Computed values

HSEsol predicts that a (110)-oriented surface of HfSi2C3 in Cmc21, orthorhombic (14.9-Å-thick slab) has an EA of 3.09 eV.
r2SCAN+rVV10 predicts that a two-dimensional (2D) nanosheet of r-BN (4-layer stack) (remark: doubtful) has an EA of 1.08 eV. When BN (cubic, F-43m) is measured, the electron affinity is -0.3 eV.
LDA gives a (11-20)-oriented surface of ordered Mg0.2Zn0.8S in R3m, rhombohedral (7.6-Å-thick slab) an EA of 3.68 eV.
PBEsol gives a (001)-oriented surface of Ruddlesden-Popper Ba2PbO4 (13.3-Å-thick slab) an EA of 2.50 eV.
PBEsol predicts that a (010)-oriented surface of KScBr4 in Cmmm, orthorhombic (15.9-Å-thick slab) has an EA of 3.98 eV.
LDA predicts that a (010)-oriented surface of ordered Sc0.75Al0.25N in C2/m, monoclinic (7.7-Å-thick slab) has an EA of 3.22 eV.
r²SCAN predicts that a two-dimensional (2D) nanosheet of ordered GaTe0.5Se0.5 in R3m, rhombohedral (1L) (remark: doubtful) has an EA of 3.64 eV.
AM05 gives the (010) surface of SiSn in Cm (6.3 Å film, hydrogen-capped) an EA of 3.23 eV.
LDA predicts that a (11-20)-oriented surface of InAlPAs in R3m, rhombohedral (8.2-Å-thick slab) has an EA of 4.21 eV.
HSE06@PBE gives a two-dimensional (2D) nanosheet of 3R-MoSe2 in R3m, rhombohedral (1L) an EA of 3.47 eV.
HSE06@PBE predicts that a (001)-oriented surface of scheelite SrWO4 (8.9-Å-thick slab) has an EA of 2.19 eV.
HSE06 gives Te at the Br position in a sheet of AuBr (5.56% Te-doped) (remark: doubtful: the cells may differ in a second way, such as a distortion that only some of them made, so their differences needn't come from the stated change) an EA of 5.07 eV.
r2SCAN+D3(BJ) predicts that a two-dimensional (2D) nanosheet of SnSSe in P63mc, hexagonal (4-layer stack) (remark: doubtful) has an EA of 5.96 eV.
r²SCAN predicts that a (11-20)-oriented surface of GaAlAsBi in R3m, rhombohedral (12.6-Å-thick slab) has an EA of 4.07 eV.
LDA predicts that a (010)-oriented surface of monoclinic Ga2S3 (6.4-Å-thick slab) has an EA of 4.16 eV.
HSE03 gives a (001)-oriented surface of pyrite-type SnO2 in Pa-3, cubic (10.2-Å-thick slab) an EA of 6.51 eV. Measurements on SnO2 (P42/mnm) find an electron affinity of 5 eV.
PBE predicts that a (110)-oriented surface of Cs2TiCl4Br2 in Imm2, orthorhombic (18.0-Å-thick slab) has an EA of 4.33 eV.
HSEsol gives the (11-20) surface of Al3PAs2 in P3m1 (7.9 Å film) an EA of 4.08 eV.
PBE predicts that a (110)-oriented surface of chalcopyrite CuBS2 (7.0-Å-thick slab) has an EA of 3.90 eV.
HSE03 gives a two-dimensional (2D) nanosheet of CrPS4 in C2/m, monoclinic (2-layer stack) an EA of 4.64 eV.
PBE predicts that the (010) surface of InGaAlP3 in Cm (8.0 Å film) has an EA of 4.03 eV.
PBE predicts that the (110) surface of Ba2ZnMoO6 in Fm-3m (11.6 Å film) has an EA of 3.48 eV.
PBEsol gives a (110)-oriented surface of HfSiO4 in I41/amd, tetragonal (4.7-Å-thick slab) an EA of 4.02 eV.
PBEsol gives the (010) surface of Pb6SSe2Te3 in C2/m (19.9 Å film) an EA of 4.28 eV.
r2SCAN+D3(BJ) predicts that a two-dimensional (2D) nanosheet of Bi2Te3 in R-3m, rhombohedral (3-layer stack) has an EA of 4.38 eV. Experiment gives Bi2Te3 (R-3m) an electron affinity of 5.2 eV.
r²SCAN gives a (100)-oriented surface of α-CsHF2 in I4/mcm, tetragonal (15.3-Å-thick slab) an EA of 0.67 eV.
PBE+D3(BJ) predicts that a two-dimensional (2D) nanosheet of ordered InTe0.5Se0.5 in R3m, rhombohedral (2-layer stack) (remark: doubtful) has an EA of 4.30 eV.
HSE06@PBE predicts that a (001)-oriented surface of LiGaO2 in P41212, tetragonal (8.0-Å-thick slab) has an EA of 3.33 eV.
HSE06@PBE gives a (100)-oriented surface of anhydrite (CaSO4) (10.5-Å-thick slab) an EA of 1.25 eV.
PBEsol gives a (010)-oriented surface of Cu2InAlO4 in C2/m, monoclinic (7.6-Å-thick slab) an EA of 4.31 eV.
PBEsol predicts that a (11-20)-oriented surface of rhombohedral Al4C3 (6.7-Å-thick slab) has an EA of 3.39 eV.
PBE+D3(BJ) predicts that a two-dimensional (2D) nanosheet of InSb2Se4Br in C2/m, monoclinic (1L) has an EA of 4.40 eV.